Calculated properties

| compound | system | theory | remark | result |
|---|---|---|---|---|
| CH3C(CH)CH3(ads) → CH3C(C)CH3(ads) + H(ads) on the Ir(111) surface | - | harmonic transition-state theory on rev-vdW-DF2 | this method missed its lab check on barriers | base-10 logarithm of the forward reaction rate constant in s⁻¹ at 200 °C 13.0; base-10 logarithm of the forward reaction rate constant in s⁻¹ at 300 °C 13.1; base-10 logarithm of the forward reaction rate constant in s⁻¹ at 400 °C 13.1; common logarithm of the rate constant of the back reaction in s⁻¹ per site, at 300 °C and unit coverages 6.6 |
| gas-phase fragmentation of the AlCl(PH3)⁻ anion to AlCl⁻ and neutral PH3 | - | ωB97M-V//ωB97X-D3(BJ) | not checked against measurements | dissociation energy at 0 K 0.11 eV |
| asymmetric 43.2° grain boundary (5 -8 4)/(-10 -2 1) (Σ35) in CsCl-type IrAl | - | r2SCAN meta-GGA | - | interface excess volume per area 0.46 angstrom; closest Al-Al approach 2.56 angstrom; minimum Al-Ir internuclear distance 2.40 angstrom; closest Ir-Ir approach 2.65 angstrom |
| gaseous CH3N(CH3)CH2C(CH3)O | 10 Pa in 100 Pa of N2 | unimolecular rate theory on ωB97M-V//PBE0-D3(BJ) | this method missed its lab check on main-group rates; faster routes may be missing | lg(k_upper / s⁻¹) at 100 °C, one-step unimolecular decomposition, sum over channels -21.8; lg(k_upper / s⁻¹) at 200 °C, one-step unimolecular decomposition, sum over channels -12.9; lg(k_upper / s⁻¹) at 300 °C, one-step unimolecular decomposition, sum over channels -7.1; lg(k_upper / s⁻¹) at 400 °C, one-step unimolecular decomposition, sum over channels -3.0; T at which k_uni,max = 0.01 s⁻¹ (upper bound, all one-step unimolecular decomposition channels) 430 °C |
| Hf0.5Zr0.5O2:Ge (18.8 cat%) in the monoclinic P21/c phase | stress-free, one quasi-random Hf13Zr13Ge6O64 cell | r²SCAN+rVV10 | not checked against measurements; the polar phase is strongly distorted; the monoclinic phase is strongly distorted | energy above the polar orthorhombic phase (Pca2_1) -33.7 meV per formula unit |
| (0001)-oriented wurtzite Al0.67Sc0.33N between shorted (111)-oriented aluminum electrodes | 16 cation planes thick, ordered alloy with zigzag chains of the rarer cation, fcc Al strained to fit the film, abrupt single-domain model | r²SCAN+rVV10 | not checked against measurements; an electrode reconstructed | out-of-plane polarization at the film center normalized to the bulk value 101 % |
| reaction Rh(acac)(CO)* → Rh(CO)* + acac* on Al/Rh-terminated RhAl(110) | acac: acetylacetonate | harmonic transition-state theory on RPBE//rev-vdW-DF2 | - | base-10 logarithm of the forward reaction rate constant in s⁻¹ at 200 °C 8.5; base-10 logarithm of the forward reaction rate constant in s⁻¹ at 300 °C 9.3; base-10 logarithm of the forward reaction rate constant in s⁻¹ at 400 °C 9.9; common logarithm of the rate constant of the back reaction in s⁻¹ per site, at 300 °C and unit coverages 13.1 |
| gaseous Ru(CO)2 | name: dicarbonylruthenium | B2GP-PLYP-D3(BJ)//ωB97X-D3(BJ) | not checked against measurements | vertical ionisation energy (VIE) 7.89 eV; adiabatic ionization potential 7.82 eV; adiabatic electron affinity 1.38 eV; anion VDE 2.25 eV |
| amorphous SiO2 with a surface OH density of 4.1 nm⁻² | etch step (*O)SiF3 + H2(g) → *OH + SiHF3(g) (H2 breaking the last Si-O back bond; once the site has reacted with 2 HF), at the Si that starts bonded to F at 1.56, F at 1.57, F at 1.57 and O at 1.60 Å, whose 1.60 Å bond breaks, 1.45 nm² cell | HSE06-D3(BJ)//r²SCAN+rVV10 | r2SCAN+rVV10 missed its lab check on barriers; one patch of a glass that a learned potential made; one site of one small amorphous model; the surface is metastable, as it has a lower form | activation barrier relative to the adsorbed reactants 2.39 eV; relative TS energy (separated reactants = 0) 2.29 eV; reverse activation barrier with respect to the adsorbed final state 1.52 eV |
| amorphous InGaZnO4 | O atom (bonded to 1 Ga and 3 Zn; 2.71 Å from the defect) at an O vacancy holding one H (charge +1; as H on metal; the missing O was bonded to 2 In and 2 Zn; nearest metals In at 2.0 Å, Zn at 2.2 Å, Zn at 2.2 Å, In at 2.6 Å and Zn at 3.2 Å) | HSE06 on r²SCAN geometries | such values missed their lab check; a learned potential made the glass | ¹⁷O NMR quadrupolar coupling parameter C_Q 3.05 MHz |
| bromine transfer from adsorbed SiBrI2 to the Si-terminated TiSi(210) surface (b < c < a setting) to form adsorbed SiI2 | - | RPBE//rev-vdW-DF2 | no saddle was found on the path | forward barrier on the proposed reaction coordinate, measured from the adsorbed reactant 0.04 eV |
| 1,3-dimethylimidazol-2-ylidene adsorbed on β-Si3N4(0001) with 6.0 F and 6.0 NH per nm² | coverage 0.67 per nm², intact | RPBE-D3//r²SCAN+rVV10 | not checked against measurements | E_slab+ads − E_slab − E_ads,free -0.54 eV |
| gas-phase reaction SnH3(SH) → SnH3 + SH | - | PBE0-D3(BJ) | - | Sn-S bond length to the leaving ligand in the reactant 2.408 angstrom; sum of Wiberg-Mayer bond orders to the leaving ligand 0.94; relaxed force constant of the bond that breaks 190 N/m; Σq_Bader over the atoms of the leaving ligand, reactant state -0.46 e; ΔE_elec for dissociation into unrelaxed fragments 314 kJ mol⁻¹ |
| aqueous conversion of [Ce(HO2)3(H2O)3] (roughly tricapped trigonal prismatic, doublet, ligand bound by 3 O and 3 OH, protonated at coordinated O ×3) to [Ce(HO2)3(H2O)] (capped octahedral, doublet, ligand bound by 3 O and 3 OH, protonated at coordinated O ×3) | balanced by liquid water; ligand, in any protonation state: peroxide | ωB97M-V/SMD//B3LYP-D4 with no outer waters | not checked against measurements | standard Gibbs energy change at 25 °C 8.8 kJ mol⁻¹ |
| V_O defect in amorphous In-Ga-Zn oxide, In/Ga/Zn = 1/3/2 | mean over sites | HISS + transition-state theory with r²SCAN prefactors | a learned potential made the glass; not checked against measurements | log10 vacancy hopping rate [s⁻¹], lowest-E_a jump, charge +2, 100 °C 3.4; log10 vacancy hopping rate [s⁻¹], lowest-E_a jump, charge +2, 250 °C 6.2; log10 vacancy hopping rate [s⁻¹], lowest-E_a jump, charge +2, 400 °C 7.7 |
| hydroxylated α-Al2O3(0001), with 15.3 bridging OH per nm² | F atom (bonded to Nb; accepting an H bond from O; one of 5 alike) of intact adsorbed NbF5, coverage 0.73 per nm² | r²SCAN ΔSCF on r²SCAN+rVV10 geometries | not checked against measurements; a bond of the surface opens | initial-state part of the F 1s shift (relative to F bonded to Nb in gaseous NbF5, 1.84 Å from its heavy neighbour) -2.08 eV |
| first transition state in the aqueous oxidation of the Si-Si bond of SiH3-SiH3 (a cluster model of silicon) by H2O2 with F⁻ | 3 further explicit waters, etchant at 1 mol/L, its parts already together, multistep oxidation; at this point: Si-O forms and 2 H transfers | B3LYP-D4/C-PCM | - | d(Si–Si) for the bond to the leaving group 2.344 angstrom; imaginary frequency (absolute value) 173 cm⁻¹; length of the forming Si–O bond 2.204 angstrom; attack angle relative to the bond to the leaving group 88 ° |
| aq. reaction producing CH3COOH + SiH2(OH)(GeH3) from CH3C(O)OOH + SiH3(GeH3) | undissociated molecules at 1 mol/L in pure water, no explicit solvent | PBE0-D3(BJ)/SMD//B3LYP-D4 | checked against only a few measurements | ΔG at 25 °C -401.9 kJ mol⁻¹ |
| monoclinic HfO2(-111) hydroxylated to 2.3 bridged and 2.3 terminal OH groups/nm² | O atom (in C8H13HfO; bonded to C and Hf, and to Hf of the surface) of the adsorbed product of the step O-H* + Hf(MeCp)2Me(OMe) → O-Hf(MeCp)Me(OMe)* + MeCpH, coverage 0.76 per nm² | HSE06 ΔSCF on r²SCAN+rVV10 geometries | not checked against measurements; the product may have lower forms | core-level O 1s binding-energy shift (relative to O bonded to C and Hf in gaseous Hf(MeCp)2Me(OMe)) 0.59 eV |
| Cl⁻ production by DEA to gas-phase HfHCl with HfH as the neutral fragment | - | r²SCAN-D4//ωB97X-D3(BJ) | not checked against measurements | reaction threshold energy from thermochemistry at 0 K 1.75 eV |
| gaseous SnMe3(OSiH3) | name: trimethyl(siloxo)tin | ωB97X-D3(BJ) | - | zero-point energy 3.760 eV |
| the reaction Mo(NH3)Br3* → Mo(NH2)Br3* + H* on Mo/N-terminated β-Mo2N(001) | - | rev-vdW-DF2 | the barrier may be far too high, as the path may not begin at the reactant's lowest pose | d(N–H) at the transition state for the bond being cleaved 1.35 angstrom; absolute value of the transition-state imaginary frequency, frozen slab 1163 cm⁻¹; net adsorbate charge at the transition state from Bader analysis -0.93 e; zero-point energy correction to the forward activation energy -0.17 eV |
| the reaction HCl* → Cl* + H* on Si-terminated hexagonal MoSi2(10-11) | - | RPBE//rev-vdW-DF2 | not checked against measurements | surface reaction energy ΔE, each adsorbate in its own cell -1.17 eV |
| removal of one chlorine atom from an isolated MoF2Cl2 molecule to leave MoF2Cl | - | r²SCAN-D4//ωB97X-D3(BJ) | not checked against measurements | 0 K bond dissociation energy 3.58 eV |
| a-HfO2/a-InGaZn4O7 stack | O atom (bonded to 3 Zn at 1.92 to 2.22 Å and 1 Hf at 2.17 Å; 3.3 Å from the defect's centre; 1.2 Å into the amorphous InGaZn4O7 from the interface) at an O vacancy with added 2 H (charge +2; 0.1 Å into the amorphous InGaZn4O7 from the interface) in a stack | HSE06 hybrid DFT | one small model of the interface; includes a wider rearrangement of the stack | ground-state IAO charge of O -1.21 e |
| reaction AlH2(EtCp)* → AlH(EtCp)* + H* on Al-terminated RuAl(100) | - | RPBE//rev-vdW-DF2 | this method puts whole depositions too far uphill | surface reaction energy ΔE, each adsorbate in its own cell 0.65 eV |
| gaseous TeCl(NCO) | name: chloro(isocyanato)tellurium | ωB97M-V//ωB97X-D3(BJ) | - | energy of the optimised cation relative to the vertically ionised molecule -0.15 eV; E(anion//anion) − E(anion//neutral) -1.59 eV |
| clean (0001) surface of ruthenium | MoCl5 adsorbed on a full inhibitor layer of (dimethylamino)trimethylsilane (bound by SiMe3(NMe2) → SiC5H14N* + ½ H2; 1.9 per nm²), less one molecule per cell,, 1.57 nm² cell, gas at 10 Pa | transition-state theory on rev-vdW-DF2//r²SCAN+rVV10 | not checked against measurements; with estimated vibrations | log10 θ_eq of the intact molecule at 400 °C, neglecting reactions 0.0 |
| antifluorite dirhodium phosphide | r2SCAN structure | LAK + Boltzmann transport with a constant mean free path | the same calculation in r2SCAN missed its lab check | apparent carrier conc. n_Hall at 295 K (from magnitude of avg. R_H) 2.54 ×10²² cm⁻³; ratio of Hall mobility to mean free path (in nm) at 295 K 2.56 cm² V⁻¹ s⁻¹ |
| gas-phase ion-pair formation e⁻ + RuCp(allyl)(CO) → RuCp(CO)⁺ + allyl⁻ + e⁻ | - | B2GP-PLYP-D3(BJ)//ωB97X-D3(BJ) | not checked against measurements | reaction threshold energy from thermochemistry at 0 K 9.86 eV |
| gallium zinc oxide (amorphous, 1 Ga per 5 Zn) | Zn atom (bonded to 4 O; to 3 O without the defect; 2.52 Å from the defect) at interstitial H (charge -1; as a hydroxyl; nearest metals Zn at 2.3 Å, Zn at 2.4 Å, Ga at 2.5 Å, Zn at 2.5 Å and Zn at 2.6 Å) | HSE06 on r²SCAN geometries | such values missed their lab check; a learned potential made the glass; it may ionize in a larger cell; metals trap two of the electrons, and in HSE06 such forms are almost never as stable as charge +1; includes a lasting rearrangement of the glass; the sign means little, as η is near 1 | QCC C_Q for Zn-67 -29.4 MHz |
| corundum-type gallium oxide | chlorine interstitial (Cl_i) | r²SCAN with HSE06 band edges | a lower state may be missing; the guest may have taken a host atom's site; the host's gap may be too narrow; the carriers probably lie mostly on the host's atoms | transition level ε(1+/1−) measured from the VBM 3.06 eV; transition level ε(1+/1−) measured down from the CBM 1.57 eV |